First-principles data

| Formula | Space group | System | Theory | Result |
|---|---|---|---|---|
| L12 AlPt3 | - | - | DFT (PBEsol) | bulk elastic modulus 254 GPa |
| epsilon-Ti2N | - | uniaxially strained by +3% along [100], zero transverse strain | MACE-MPA-0 (machine-learned potential) | lowest optical phonon frequency at Γ (imaginary shown as negative) 90.32 cm-1 |
| Al2PAs | R3m, No. 160 | - | PET-OMAD-S (machine-learned potential) | modulus of rigidity (Hill average) 38.53 GPa; Young's modulus (Voigt–Reuss–Hill average) 98.83 GPa; elastic stiffness constant C11 136.4 GPa; elastic stiffness constant C12 51.09 GPa; elastic stiffness constant C13 41.27 GPa; elastic stiffness constant C33 141.9 GPa |
| Sr2LuNbO6 | Amm2, No. 38 | - | DFT-LDA | ρ 6.506 g/cm³; average nearest-neighbor distance 2.068 angstrom; length of lattice vector a 7.987 angstrom; lattice constant b 5.829 angstrom; cell length c 5.911 angstrom; mean distance d_avg of the 6 nearest atoms from the Lu site 2.104 angstrom |